Computed values

tetragonal Li-Mg-Au compound Li$_2$MgAu$_3$ (P4/mmm) by phonons alone in r2SCAN, at 300 K → mean free path of electrons at 300 K in r2SCAN 13.5 nm
orthorhombic Sc-Ni-Sn compound ScNiSn (Pnma) by phonons alone in r2SCAN, at 300 K → mean free path of electrons at 300 K in r2SCAN 6.4 nm